RaAu in Pm-3m, #221, (221) slab; r2SCAN; vacuum work function 2.37 eV
Ir2TiAl in I4/mmm, #139; r2SCAN; mass density 13.39 g/cc; energy relative to the most stable decomposition products -58 meV/atom; cohesive energy per atom 6.71 eV atom⁻¹; DOS(E_F) 0.22 per eV per atom
BiHfSbO4S in P21/c, #14; r2SCAN+rVV10; ΔH_f -2.09 eV atom⁻¹
In2P3N7 in P-421m; r2SCAN; V/N 10.8 Å³/atom
NaSrCl4 in I41/amd, #141; r2SCAN; mass density 2.59 g/cc; energy relative to the most stable decomposition products 159 meV/atom; cohesive energy per atom 3.33 eV atom⁻¹; DOS(E_F) 0.20 per eV per atom
Ag2Ti2VO6(PO4) in Pna21, #33, (100) slab; r2SCAN+rVV10; surface energy 0.97 J m⁻²
LiTi4N5 in I4/m, #87; PBEsol; compression modulus 265 GPa
ZnMo3O7 in R3, #146; r2SCANh (remark: without LO-TO splitting); maximum zone-center phonon frequency (no LO-TO splitting) 806 cm-1
RbBiSb in C2/m, #12; HSE06; calculated energy gap 0.46 eV
CsKHgGe in Pnma, #62; HSE06; calculated smallest direct band-gap energy E_g,dir 0.41 eV
Cs3VO4 in P21/m, #11; r2SCAN; V/N 23.2 Å³/atom
BaSi2O5 in Pnma; r2SCAN+rVV10; calculated smallest direct band-gap energy E_g,dir 5.60 eV